Simulation summary

## Zr2Zn (space group I4/mmm), (001) surface
r2SCAN results
E_vac − EF: 4.05 eV

## F6Li2V (space group P4_2/mnm)
r2SCAN+U results
crystal density: 3.19 g/cc
energy above the lowest-energy combination of other phases: -37 meV/atom

## ScTe2 (space group P-3m1), temperature: 300, mass of: Sc, mass: 200.0
Boltzmann equation in r2SCAN+rVV10, with Sc's mass set to 200 results
remark: without scattering by electrons; metallic, and in good metals electrons carry most of the heat; the lattice part leaves out scattering by electrons, so may be too high
average lattice thermal conductivity at 300 K (BTE, r2SCAN) with the atomic mass of one element changed: 3.33 W/m-K
lattice thermal conductivity along the most conductive direction at 300 K (BTE, r2SCAN, atomic mass of one element changed): 4.42 W/m-K
r2SCAN BTE phonon thermal conductivity κph in the direction of poorest heat conduction at 300 K, with one element assigned a different mass: 1.15 W/m-K
lattice thermal conductivity anisotropy κ_max/κ_min at 300 K with one element's mass changed (BTE, r2SCAN): 3.85
isotopically pure average lattice thermal conductivity at 300 K (r2SCAN, BTE, one element's mass changed): 3.35 W/m-K
r2SCAN phonon thermal conductivity in the a direction at 300 K from Boltzmann transport theory with one element's mass artificially altered: 4.42 W/m-K

## NTa3(0001) surface (space group P6_322)
r2SCAN results
surface energy: 2.76 J/m2

## O8Pb3Sn (space group P3_221)
r2SCAN results
crystal density: 7.31 g/cc
energy above the lowest-energy combination of other phases: 347 meV/atom
cohesive energy: 3.71 eV atom⁻¹

## Ag2Se4W (space group I-42m)
r2SCAN, static, by perturbation theory results
static SHG d_max (parallel polarizations): 50.24 pm/V
powder-averaged static SHG coefficient: 36.77 pm/V

## Cu2MgSe4Si (space group Pmn2_1)
r2SCAN results
highest principal lattice thermal conductivity (LTC) at 300 K from an r2SCAN phonon BTE calculation: 3.74 W/m-K

## Lu2Hf2O7 (space group C2/m)
HSE06 results
lattice contribution to the thermal conductivity at 300 K, maximum over all directions (Boltzmann transport, HSE06): 5.75 W/m-K

## Hg3HfTe2Cl6 (space group P21/c)
HSE06, with r2SCAN's spin-orbit correction results
calculated energy gap of the photodiode's absorbing layer: 3.80 eV

## Dy2Mo3O12 (space group P-42_1m)
r2SCANh results
static dielectric constant ε0: 7.9

## AlCa2F7 (space group Pnma)
r2SCAN, of the electrons alone, at long wavelengths results
birefringence δ: 0.019
refractive index: 1.439

## NaAgV2O4F4 (space group P2/c)
r2SCAN results
G-modulus: 24 GPa
Young modulus: 63 GPa